crystal & space group & theory & result \\
\hline
AuCsO$_2$ & C2/m, No. 12 & HSE06 & computed E$_g$ (direct) 2.980 eV \\
CoHf$_2$ & I4/mcm, No. 140 & r2SCAN & theoretical density 12.94 g/cm3; nearest-neighbor distance averaged over all atoms 2.676 Å; length of lattice vector a 6.222 Å; c lattice constant 5.515 Å; average distance from the Hf site to its 15 nearest neighbors 3.131 Å \\